## BiInO<sub>3</sub> (bismuth indate) (Pna2<sub>1</sub>, No. 33), Na<sub>i</sub>
the study of a defect (r2SCAN, against HSE06's band edges, with one trapped carrier's self-interaction removed) results
defect's formation energy in mid-gap, under the growth that favours it: 2.47 eV
mid-gap cost of interstitial Na from its element: 0.65 eV

## Li4Zn3S5 (P-4m2), P on S's site
the study of a defect (r2SCAN, against HSE06's band edges) results
defect's formation energy in mid-gap, under the growth that favours it: 0.56 eV
peak energy of the acceptor's emission: 2.24 eV